At the r2SCAN level, La2LuTl (P4/mmm, no. 123) shows a magnetization M of 0.00 μB per atom.